{"compound": "Co1 O4 Sr1 Y1", "space_group": "Aem2, no. 39", "method": "r2SCAN+U", "avg. Bader vol. (Sr) [Å^3]": 15.0, "avg. Bader vol. (Y) [Å^3]": 12.7, "avg. Bader vol. (Co) [Å^3]": 7.0, "avg. Bader vol. (O) [Å^3]": 12.2}
{"compound": "Au4 Ca3 Zn4", "space_group": "Immm, no. 71", "method": "DFT-r2SCAN", "avg. Bader vol. (Ca) [Å^3]": 13.9, "avg. Bader vol. (Au) [Å^3]": 29.4, "avg. Bader vol. (Zn) [Å^3]": 16.3}
{"compound": "Ru1 Ta3 Zr2", "space_group": "P63/mmc, no. 194", "method": "DFT-r2SCAN", "avg. Bader vol. (Zr) [Å^3]": 15.7, "avg. Bader vol. (Ta) [Å^3]": 20.2, "avg. Bader vol. (Ru) [Å^3]": 23.6}
{"compound": "Hg1 O2 Yb1", "space_group": "R-3m, no. 166", "method": "DFT-r2SCAN", "avg. Bader vol. (Yb) [Å^3]": 12.6, "avg. Bader vol. (Hg) [Å^3]": 26.1, "avg. Bader vol. (O) [Å^3]": 14.4}
{"compound": "Al8 Au4 La1 Si1", "space_group": "P4mm, no. 99", "method": "DFT-r2SCAN", "avg. Bader vol. (La) [Å^3]": 21.9, "avg. Bader vol. (Au) [Å^3]": 37.0, "avg. Bader vol. (Al) [Å^3]": 8.2, "avg. Bader vol. (Si) [Å^3]": 26.8}
{"compound": "Ag1 Al3", "space_group": "R-3m, no. 166", "method": "DFT-r2SCAN", "avg. Bader vol. (Ag) [Å^3]": 19.2, "avg. Bader vol. (Al) [Å^3]": 15.3}
{"compound": "MgAg12In3", "space_group": "P4/mmm", "method": "DFT-r2SCAN", "avg. Bader vol. (Mg) [Å^3]": 6.2, "avg. Bader vol. (Ag) [Å^3]": 19.1, "avg. Bader vol. (In) [Å^3]": 18.4}
{"compound": "TmZn3", "space_group": "Pnma", "method": "DFT-r2SCAN", "avg. Bader vol. (Tm) [Å^3]": 16.2, "avg. Bader vol. (Zn) [Å^3]": 17.8}
{"compound": "Rh1 Sc1 Y1", "space_group": "P21/m, no. 11", "method": "DFT-r2SCAN", "avg. Bader vol. (Y) [Å^3]": 18.7, "avg. Bader vol. (Sc) [Å^3]": 12.4, "avg. Bader vol. (Rh) [Å^3]": 36.6}
{"compound": "C2 N1 Zr6", "space_group": "P42/mnm, no. 136", "method": "DFT-r2SCAN", "avg. Bader vol. (Zr) [Å^3]": 17.7, "avg. Bader vol. (C) [Å^3]": 15.9, "avg. Bader vol. (N) [Å^3]": 13.1}
{"compound": "Cr5 Rh6 V1", "space_group": "Immm, no. 71", "method": "DFT-r2SCAN", "avg. Bader vol. (V) [Å^3]": 9.2, "avg. Bader vol. (Cr) [Å^3]": 10.5, "avg. Bader vol. (Rh) [Å^3]": 16.9}
{"compound": "K1 La1 Se2", "space_group": "R-3m, no. 166", "method": "r2SCAN+rVV10", "avg. Bader vol. (K) [Å^3]": 21.8, "avg. Bader vol. (La) [Å^3]": 22.4, "avg. Bader vol. (Se) [Å^3]": 41.5}
{"compound": "B2 Ga1 La2 Rh5", "space_group": "P4/mbm, no. 127", "method": "DFT-r2SCAN", "avg. Bader vol. (La) [Å^3]": 17.5, "avg. Bader vol. (Rh) [Å^3]": 17.0, "avg. Bader vol. (Ga) [Å^3]": 15.5, "avg. Bader vol. (B) [Å^3]": 8.2}
{"compound": "Sb2O2(CO3)", "space_group": "Cm", "method": "r2SCAN+rVV10", "avg. Bader vol. (Sb) [Å^3]": 19.4, "avg. Bader vol. (C) [Å^3]": 3.4, "avg. Bader vol. (O) [Å^3]": 14.1}
{"compound": "In2 Ru1 Sc5", "space_group": "Pbam, no. 55", "method": "DFT-r2SCAN", "avg. Bader vol. (Sc) [Å^3]": 13.2, "avg. Bader vol. (Ru) [Å^3]": 35.9, "avg. Bader vol. (In) [Å^3]": 35.1}
{"compound": "Ge2 Pd8 Pt1", "space_group": "C2/m, no. 12", "method": "DFT-r2SCAN", "avg. Bader vol. (Pd) [Å^3]": 15.3, "avg. Bader vol. (Pt) [Å^3]": 18.0, "avg. Bader vol. (Ge) [Å^3]": 12.3}
{"compound": "Ag1 Cd1 Cr4 Se8", "space_group": "F-43m, no. 216", "method": "DFT-r2SCAN", "avg. Bader vol. (Ag) [Å^3]": 22.9, "avg. Bader vol. (Cd) [Å^3]": 21.5, "avg. Bader vol. (Cr) [Å^3]": 10.9, "avg. Bader vol. (Se) [Å^3]": 27.8}
{"compound": "Al2 La1 Zn9", "space_group": "I41/amd, no. 141", "method": "DFT-r2SCAN", "avg. Bader vol. (La) [Å^3]": 22.5, "avg. Bader vol. (Zn) [Å^3]": 16.5, "avg. Bader vol. (Al) [Å^3]": 11.8}
{"compound": "zirconium titanate (ZrTiO4)", "space_group": "P1, no. 1", "method": "DFT-r2SCAN", "avg. Bader vol. (Zr) [Å^3]": 10.0, "avg. Bader vol. (Ti) [Å^3]": 7.0, "avg. Bader vol. (O) [Å^3]": 12.2}
{"compound": "MgI2·2H2O", "space_group": "C2/m, no. 12", "method": "r2SCAN+rVV10", "avg. Bader vol. (Mg) [Å^3]": 5.7, "avg. Bader vol. (O) [Å^3]": 19.5, "avg. Bader vol. (H) [Å^3]": 2.5, "avg. Bader vol. (I) [Å^3]": 50.2}
{"compound": "Cu1 Ga3 K2 Se6", "space_group": "C2/c, no. 15", "method": "r2SCAN+rVV10", "avg. Bader vol. (K) [Å^3]": 21.9, "avg. Bader vol. (Cu) [Å^3]": 15.2, "avg. Bader vol. (Ga) [Å^3]": 14.3, "avg. Bader vol. (Se) [Å^3]": 34.6}
{"compound": "Ge4 La2 Rh3 Zn1", "space_group": "P-4m2, no. 115", "method": "DFT-r2SCAN", "avg. Bader vol. (La) [Å^3]": 21.2, "avg. Bader vol. (Rh) [Å^3]": 20.4, "avg. Bader vol. (Zn) [Å^3]": 15.0, "avg. Bader vol. (Ge) [Å^3]": 17.6}
{"compound": "Cs1 Hg1 Te2", "space_group": "Cccm, no. 66", "method": "r2SCAN+rVV10", "avg. Bader vol. (Cs) [Å^3]": 40.5, "avg. Bader vol. (Hg) [Å^3]": 27.4, "avg. Bader vol. (Te) [Å^3]": 48.1}
{"compound": "Ag3 Sr1 Y2", "space_group": "P4/mmm, no. 123", "method": "DFT-r2SCAN", "avg. Bader vol. (Sr) [Å^3]": 21.3, "avg. Bader vol. (Y) [Å^3]": 17.3, "avg. Bader vol. (Ag) [Å^3]": 32.4}
{"compound": "Br6 Cs2 Na1 Sb1", "space_group": "Fm-3m, no. 225", "method": "r2SCAN+rVV10", "avg. Bader vol. (Cs) [Å^3]": 41.2, "avg. Bader vol. (Na) [Å^3]": 8.9, "avg. Bader vol. (Sb) [Å^3]": 19.5, "avg. Bader vol. (Br) [Å^3]": 40.7}
{"compound": "TiMoAs4", "space_group": "Cm", "method": "DFT-r2SCAN", "avg. Bader vol. (Ti) [Å^3]": 9.9, "avg. Bader vol. (Mo) [Å^3]": 14.3, "avg. Bader vol. (As) [Å^3]": 19.9}
{"compound": "Au2 Ga1 Y1 Zn1", "space_group": "I-4m2, no. 119", "method": "DFT-r2SCAN", "avg. Bader vol. (Y) [Å^3]": 15.8, "avg. Bader vol. (Au) [Å^3]": 25.8, "avg. Bader vol. (Zn) [Å^3]": 14.2, "avg. Bader vol. (Ga) [Å^3]": 15.8}
{"compound": "Ba1 Ge1 Se2", "space_group": "C2/c, no. 15", "method": "r2SCAN+rVV10", "avg. Bader vol. (Ba) [Å^3]": 28.4, "avg. Bader vol. (Ge) [Å^3]": 24.3, "avg. Bader vol. (Se) [Å^3]": 37.3}
{"compound": "Al4 Fe3 Mn1", "space_group": "P4/mmm, no. 123", "method": "DFT-r2SCAN", "avg. Bader vol. (Mn) [Å^3]": 15.0, "avg. Bader vol. (Fe) [Å^3]": 16.0, "avg. Bader vol. (Al) [Å^3]": 10.3}
{"compound": "Mg8Pd2Pt", "space_group": "C2/m", "method": "DFT-r2SCAN", "avg. Bader vol. (Mg) [Å^3]": 7.2, "avg. Bader vol. (Pd) [Å^3]": 46.8, "avg. Bader vol. (Pt) [Å^3]": 52.0}
{"compound": "Au1 Ba1 Pd1 Sr1", "space_group": "Amm2, no. 38", "method": "DFT-r2SCAN", "avg. Bader vol. (Ba) [Å^3]": 28.8, "avg. Bader vol. (Sr) [Å^3]": 21.9, "avg. Bader vol. (Pd) [Å^3]": 34.8, "avg. Bader vol. (Au) [Å^3]": 35.7}
{"compound": "YZrIrO6", "space_group": "P-31c", "method": "DFT-r2SCAN", "avg. Bader vol. (Y) [Å^3]": 12.8, "avg. Bader vol. (Zr) [Å^3]": 10.1, "avg. Bader vol. (Ir) [Å^3]": 11.3, "avg. Bader vol. (O) [Å^3]": 13.9}